Calculated properties

| crystal | symmetry | functional | remark | maximum on-site magnetic moment [μ_B] | magnetization [T] | E(lowest non-FM order) − E(FM) [meV per magnetic atom] |
|---|---|---|---|---|---|---|
| monoclinic Cu₂NiGeO₅ | C2/m | r²SCAN+U | the magnetic order is undecided | 1.70 | 0.22 | -11 |